tetragonal CaCeV2O8 (I-4m2) was studied in DFT-HSE06, where its atomic volume equals 13.6 Å^3/atom.
orthorhombic Rb4TiSiAs4 (I222) was studied in DFT-HSE06, where its theoretical energy band gap equals 1.36 eV.
La3IrSb5 (P63/mcm) was studied in r2SCAN+rVV10, where its atomic volume equals 27.3 Å^3/atom.
A (10-11) slab of ReB2-type RuB2 (slab: large) was studied in DFT-r2SCAN, where its adsorption energy E_ads of S at the r2SCAN level equals -1.93 eV.
Within DFT-HSE06, orthorhombic YBi2Cu3O3Se3 (Pmmn) is found to have a theoretical energy band gap of 1.79 eV.
Within DFT-r2SCAN, hydrogen in an interstitial position in orthorhombic Ti2GaGe3 (Pmma) (remark: in a cell of 24 atoms) is found to have a single-atom hydrogen binding energy in the host of -0.55 eV and an effective volume of one added hydrogen atom of 4.2 Å^3.
tetragonal TlAgTe2 (P4/nmm) was studied in r2SCAN+rVV10, where its G-modulus equals 11 GPa and its E equals 30 GPa.
CaU2O2Cl10 (P-1) was studied in DFT-HSE06, where its theoretical energy band gap equals 3.18 eV.